DFT results

[DFT-PBEsol] Lu2SiS (R-3m), on the lattice of Sc2SiS: DOS near EF (about ±0.2 eV) = 0.333 states/eV per atom, average band velocity magnitude at EF = 4.333 10⁵ m/s
[DFT-PBEsol] Si2Ge3C (Imm2), +2.25% shear strain between [010] and [100]: DOS near EF (about ±0.2 eV) = 0.050 states/eV per atom, ΔE vs. the undeformed cell = 1.383 meV atom⁻¹, shear stress component = 1.110 GPa
[hybrid DFT (HSE06)] Mo2Si2C (P6_3/mmc), on the lattice of Mo2Ga2C: DOS near EF (about ±0.2 eV) = 0.554 states/eV per atom
[DFT-PBEsol] ZrNi2Hg3 (P6/mmm): DOS near EF (about ±0.2 eV) = 0.740 states/eV per atom, Hill-averaged shear modulus GH = 34.80 GPa, isotropic Young's modulus in the Voigt–Reuss–Hill (VRH) scheme = 95.86 GPa, elastic constant C11 = 162.2 GPa, elastic constant C12 = 119.0 GPa, elastic constant C13 = 103.7 GPa